Bi3SbTe6, I substituting for Te (site 3 of 6) in a sheet, 1 in 12 by DFT-PBE -> work function 4.20 eV
sudovikovite (PtSe<sub>2</sub>), point defect Se<sub>i</sub><sup>0</sup>, (0001) biaxial strain ε = +2.4%, 27-atom cell, Se-rich limit by optB88-vdW (remark: doubtful: it includes the strain energy of another functional's geometry) -> formation energy 3.09 eV
beta-Hg (101), 12.5 Å thin film by DFT-PBE (remark: doubtful: it includes the strain energy of another functional's geometry) -> surface energy 0.02 J/m²
GaB2Al3As6 in P31m by SevenNet-0 (machine-learned potential) -> bulk modulus 74 GPa
VSnS3Se in Cm, sheet, 1 layer by PBE+D3(BJ) -> density of states within about 0.2 eV of the Fermi level 0.483 states/eV per atom, spin polarisation near the Fermi level 55.55 %, largest spin moment on one atom 0.915 μB
tetragonal InBi (001) in P4/nmm, #129, 4.9 Å thin film by DFT-PBEsol -> mean distance to the nearest neighbour 3.064 Å, distance between the film's outermost nuclei 3.694 Å, shortest distance between two atoms 3.064 Å
orthorhombic MgZnSiO<sub>4</sub> in Imma, #74, point defect V<sub>Mg</sub><sup>0</sup>, periodic cell with 28 atoms by DFT-PBEsol -> mean outward shift of the defect site's first shell of neighbours 0.090 Å, largest shift of a host atom 0.165 Å
rhombohedral ordered In<sub>0.75</sub>Ga<sub>0.25</sub>P (11-20) in R3m, #160, 4.1 Å thin film by PBE+D3 -> electron affinity 3.43 eV
Na2BrCl in P4/mmm, (110) surface, 14.4 Å film by DFT-PBEsol -> surface energy 0.14 J/m²
orthorhombic CaMg<sub>14</sub>Mn in Amm2, #38, point defect C<sub>i</sub><sup>0</sup>, periodic cell with 32 atoms by DFT (LDA) -> density of states within about 0.4 eV of the Fermi level 0.511 states/eV per atom, spin polarisation near the Fermi level -13.68 %, largest spin moment on one atom 3.849 μB
vysotskite (PdS), point defect As<sub>S</sub>, substitution level 1/16 by DFT-PBEsol -> lattice constant a 6.403 Å, lattice constant c 6.630 Å, mean distance from the doped site to its 4 nearest neighbours 2.407 Å, change in volume per atom 0.795 %
tetragonal BaNi<sub>2</sub>AsP (100) in I4mm, #107, 5.9 Å thin film by DFT-PBEsol -> work function 3.37 eV
Sr2PdO3 in Immm, (001) surface, 19.1 Å film by rev-vdW-DF2 -> ionization energy 3.06 eV
β-CdH<sub>2</sub>O<sub>2</sub>, ultrathin sheet, 3 monolayers by optB88-vdW -> ionization energy 4.54 eV
CrTaC2 in P-6 by PET-OMat-S (machine-learned potential) -> formation energy 0.12 eV per atom
cubic ordered Mg<sub>0.75</sub>Zn<sub>0.25</sub>O in Pm-3m, #221 by rigid-ion Morse (force field) -> bulk modulus 173 GPa